## AgGaSe$_2$(103) [I$\bar{4}$2d] on an AgInS$_2$(103) [I$\bar{4}$2d] substrate, lattice match 4
r2SCAN+rVV10 with HSE06 band edges results
remark: not checked against measurements
E$_v$(AgGaSe$_2$) - E$_v$(AgInS$_2$): 0.36 eV
E$_c$(AgGaSe$_2$) - E$_c$(AgInS$_2$): 0.29 eV